Calculated properties

Hf2Ni2Cu2InAl in P-4m2, tetragonal; DFT-r2SCAN; dip position in the reflection spectrum 470 nm; reflectivity at the bottom of the spectral dip 37 %
Sc3Te in P4/mmm, tetragonal; DFT-r2SCAN; dip position in the reflection spectrum 490 nm; reflectivity at the bottom of the spectral dip 37 %
ScMgPdAl in F-43m; DFT-r2SCAN; dip position in the reflection spectrum 420 nm; reflectivity at the bottom of the spectral dip 36 %
Ti3Cu in P4/mmm; DFT-r2SCAN; dip position in the reflection spectrum 520 nm; reflectivity at the bottom of the spectral dip 50 %